Simulation summary

When Al5P3Sb2 [I-4m2, tetragonal] is calculated with DFT-r2SCAN (remark: doubtful: it includes the strain energy of another functional's geometry), the formation energy is -0.48 eV per atom.
When the (001) surface of rock-salt AgCl [Fm-3m] (5.5 Å film) is calculated with DFT (LDA), the electron affinity is 4.92 eV. In experiments on AgCl (Fm-3m), the electron affinity is 3 eV.